According to PET-OMAD-S (machine-learned potential), GeSn₂ in P-3m1 has a volume of 30.6 Å^3/atom. According to PET-MAD-S 1.6 (machine-learned potential), cubic double perovskite strontium magnesium tungstate (biaxial ε_∥ = +3.6%, (001) plane) has an E_strain of 25.36 meV per atom and an average in-plane stress (tensile positive) of 8.523 GPa. At the HSE06@PBE level, CaPbZr₂O₆ in Amm2 (P = 4 GPa) shows a calculated band gap E_g of 4.28 eV. At the PBE0@PBE level, silver fluoborate in Cmcm shows a calculated band gap E_g of 6.12 eV.